First-principles data

Within PBEsol, Au substituting for Pt in MnFePtNi5 in Immm (1 in 4) is found to have a near-Fermi-level density of states (DOS, window half-width ≈ 0.4 eV) of 0.851 states/eV per atom, a degree of spin polarisation around E$_{F}$ of -27.48 %, a total magnetic moment per cell of 38.17 μ_B and a maximum local spin moment of 3.208 μ_B.

W$_\text{Zr}$ in A15 Zr$_{3}$Sn (1 of 24 replaced) was studied in TPSS, where its near-Fermi-level density of states (DOS, window half-width ≈ 0.4 eV) equals 1.244 states/eV per atom.

Cu$_{2}$NiO$_{4}$ in Imma was studied in r2SCAN, where its near-Fermi-level density of states (DOS, window half-width ≈ 0.4 eV) equals 0.624 states/eV per atom.

Within PBE+D3(BJ), a neutral Cu interstitial in tetragonal Ca2Cl3PSn in P4/mmm (28-atom cell) is found to have a near-Fermi-level density of states (DOS, window half-width ≈ 0.4 eV) of 0.151 states/eV per atom.

Within PBE, neutral Co$_\text{Mo}$ in HfMoCo$_{4}$ in F-43m (24-atom supercell) is found to have a near-Fermi-level density of states (DOS, window half-width ≈ 0.4 eV) of 1.524 states/eV per atom, a degree of spin polarisation around E$_{F}$ of -19.32 %, a total magnetic moment per cell of 12.76 μ_B and a maximum local spin moment of 1.534 μ_B.

S substituting for P in SrCuP in P63/mmc (1 in 8) was studied in PBE (remark: doubtful), where its near-Fermi-level density of states (DOS, window half-width ≈ 0.4 eV) equals 0.225 states/eV per atom.

Si$_\text{Ga}$ (next to 6 Gd and 3 Mg) in MgGdGa in P-62m (x_Si = 16.7%) was studied in r2SCAN (remark: doubtful), where its near-Fermi-level density of states (DOS, window half-width ≈ 0.4 eV) equals 0.343 states/eV per atom and its degree of spin polarisation around E$_{F}$ equals 45.68 %.

S substituting for C in Re2C in P63/mmc (1 in 8) was studied in r2SCAN+D3(BJ), where its near-Fermi-level density of states (DOS, window half-width ≈ 0.4 eV) equals 0.259 states/eV per atom.

Within PBE+D3(BJ), Ge$_\text{As}$ (next to 3 Mg and 1 Sn) in MgSnAs$_{2}$ in R3m (1 of 14 replaced) is found to have a near-Fermi-level density of states (DOS, window half-width ≈ 0.4 eV) of 0.222 states/eV per atom.

Hf substituting for Ca in Ca2Cu6P5 in Fmmm (1 in 4) was studied in rev-vdW-DF2, where its near-Fermi-level density of states (DOS, window half-width ≈ 0.4 eV) equals 0.210 states/eV per atom.

S$_\text{N}$ in In$_{4}$NPAs$_{2}$ in P1 (1 of 4 replaced) was studied in PBE (remark: doubtful: the average over energy may be far from the value at the Fermi level itself, and can even change the other way), where its near-Fermi-level density of states (DOS, window half-width ≈ 0.4 eV) equals 0.092 states/eV per atom.

In$_\text{Au}$ in ScAuSi in P-6m2 (1 of 8 replaced) was studied in PBEsol, where its near-Fermi-level density of states (DOS, window half-width ≈ 0.4 eV) equals 0.390 states/eV per atom.